Simulation summary

PtRhAl2 in I-4m2
functional: SevenNet-l3i5 (machine-learned potential)
C11: 250.2 GPa
C12: 234.0 GPa
C13: 127.2 GPa
C33: 250.0 GPa
C44: -13.26 GPa

PbAg2S2 in P-3m1
functional: DFT (PBEsol)
modulus of rigidity (Hill average): 21.75 GPa
E_Hill: 59.17 GPa
C11: 99.94 GPa
C12: 57.84 GPa
C13: 55.39 GPa

MnPd₂Pb intermetallic in Fm3̄m, no. 225, (001)-plane biaxial strain: +2.4%, cell clamped out of plane
functional: DFT (PBEsol)
total magnetic moment per atom: 1.07 Bohr magnetons per atom

CdIn₂Se₂Te₂ in C2, no. 5
functional: SCAN+rVV10
conduction-band effective mass: 0.12 m0

InGa5P5Sb in P3m1, +1.2% biaxial strain in the (0001) plane
functional: DFT (PBEsol)
mean atomic volume: 22.7 Å³/atom

AgH₄MoNO₄ in I4̄, no. 82
functional: MS2
remark: doubtful: it includes the strain energy of another functional's geometry
formation energy per atom: -0.90 eV atom⁻¹

beryllium zinc telluride (Be₃ZnTe₄) in P4̄3m, no. 215
functional: PET-OMAD-S+D3(BJ) (machine-learned potential)
average κL at 300 K: 31.58 W/m·K
mean κ_lat of the monoisotopic crystal at T = 300 K: 36.08 W/m·K

CTe₂ (carbon ditelluride) in R3̄c, no. 167
functional: rVV10
calculated minimum direct energy gap: 0.947 eV

GaB₂P₃ in P3m1, no. 156, +0.8% equibiaxial strain in (0001)
functional: DFT (PBEsol)
remark: doubtful: the gap is so narrow that the bands may be crossed or inverted
calculated minimum direct energy gap: 1.145 eV

Hf3TiPd2 in P4mm
functional: HSE12s
lowest zone-center optical phonon frequency (negative if imaginary): 56.14 cm-1

magnesium yttrium selenide (MgY₄Se₇) in Cm, no. 8, uniaxially strained by +1% along [010]
functional: r2SCAN meta-GGA
long-wavelength index of refraction (isotropic average): 2.676

BaRu₂S₄O₂ in C2, no. 5, constrained to the CaRu₂S₄O₂ lattice
functional: DFT (PBEsol)
calculated Eg: 0.00 eV

ordered In₀.₈Ga₀.₂P₀.₆Sb₀.₄ in Imm2, no. 44
functional: GW (G0W0@r²SCAN)
calculated minimum direct energy gap: 0.479 eV

barium cadmium aluminum silicide (BaCdAl₂Si) in Imm2, no. 44
functional: r2SCAN meta-GGA
theoretical density: 4.670 g cm⁻³
avg. NN distance rNN: 2.805 angstrom
a-axis lattice constant: 4.626 angstrom
length of lattice vector b: 4.668 angstrom
unit-cell parameter c: 10.93 angstrom
mean bond length between the Cd site and its 4 nearest neighbours: 2.746 angstrom

hafnium vanadium phosphide (Hf₃VP₄) in P3m1, no. 156, constrained to the Hf₃TiP₄ lattice
functional: r²SCAN+rVV10
DOS near EF (about ±0.2 eV): 0.457 states/eV per atom
spin polarization around the Fermi energy: 44.59 %
maximum local spin moment: 1.704 μ_B

layered antiperovskite Li7O2Br3 in I4/mmm
functional: r2SCAN meta-GGA
remark: without LO-TO splitting
ω_max(Γ): 597 cm-1